Calculated properties

| Crystal | Space group | System | Theory | Remark | Result |
|---|---|---|---|---|---|
| Ti₂GeO₆ | C222 | - | revTPSS | - | enthalpy of formation -2.49 eV per atom |
| Mo3Cr | Pm-3n | neutral Mo-on-Cr antisite, 32-atom cell, Mo-rich | r²SCAN-L | doubtful: it includes the strain energy of another functional's geometry | ΔEf 0.62 eV |
| Pb3Zr2TiO9 | Cm | - | DFT-LDA | - | calculated widest band gap in the vicinity of the Fermi level 2.559 eV; calculated highest occupied to lowest unoccupied eigenvalue gap 2.559 eV |
| antiperovskite Co₄N | - | Sn-for-Co substitution (SnCo) (12-fold site), site fraction 1/32 | r2SCAN meta-GGA | - | average DOS within approximately ±0.4 eV of the Fermi level 0.832 states/eV per atom; spin polarisation near the Fermi level -76.24 %; total spin moment ms of the cell 50.75 Bohr magnetons; maximum local spin moment 2.139 Bohr magnetons |